r2SCAN+rVV10 predicts that a shorted capacitor of wurtzite Al0.67Sc0.33N (0001) between Ti-ended TiN(111) electrodes (8 cation planes thick, ordered alloy with zigzag chains of the rarer cation, rock-salt TiN strained to fit the film, abrupt single-domain model, polarized from bottom to top, with one added N atom in the layer of cation plane 7 from the bottom, one per 55 Å², neutral cell) (remark: not checked against measurements; the electrode is strained by up to 5.6%; the defect may be spread over several sites) has a distance from the added N to the nearest Sc (after relaxation) of 1.96 Å, a distance from the added N to the nearest N (after relaxation) of 1.70 Å and a distance from the added N to the nearest Al (after relaxation) of 1.93 Å.